1. rhombohedral C2 Ge5 Si6 Sn1 [No. 160]: DFT-r2SCAN cell parameter a 3.763 angstrom, length of lattice vector c 64.76 angstrom, crystallographic density Dx 4.229 g/cm³, nearest-neighbor distance averaged over all atoms 2.202 angstrom, shortest Si–X distance (X in the first shell) 1.885 angstrom, first-shell Si bond distance (max.) 2.389 angstrom
2. hexagonal titanium diboride, shear strain of +2.25% between the [1-100] and [11-20] directions: rVV10 computed band gap Eg 0.0 eV [experiment: unstrained TiB2 (P6/mmm): band gap = 0 eV (a metal, no gap)]